According to PBEsol, Sn substituting for Mg (11-fold site) in Mg4Ag2Cu (R-3m) (1 in 16) has a substitution energy of -0.24 eV.
At the SCAN+rVV10 level, substitutional Ga on the Al site (Ga_Al) (site 1 of 3) in Al₅Cu (P4/mmm) (1 in 20) (remark: doubtful: it includes the strain energy of another functional's geometry) shows a substitution energy of -0.05 eV.